Formula  Symmetry  Method  Lowest q = 0 optical phonon frequency ν_opt (minus sign if imaginary) [cm^-1]
Na2SiP2  Ibam  PBEsol  71.80